Calculated properties

1. Y3SeBr4Cl3 (space group P3m1): r2SCAN+rVV10 band center ε_3p − E_VBM of occupied Cl states -2.24 eV